Crystal, Symmetry, System, Functional, Conductivity effective mass of holes from the HSE06 band structure [m_e]
tetragonal BeZnS2, "I-42d, no. 122", carriers: both, "a thermal average over PBEsol's bands (fitted to HSE06's, with spin-orbit coupling)", 0.885
hexagonal AlGaP2, "P63mc, no. 186", carriers: holes, "a thermal average over PBEsol's bands (fitted to HSE06's, with spin-orbit coupling)", 0.875